According to r2SCAN, a gadolinium dopant on an indium site in InAs (indium arsenide) (charge state q = 0) (remark: the host's gap nearly or wholly closes in this functional) has a diagonal element of the isotropic on-site force-constant matrix of Gd of 9.2 eV/Å².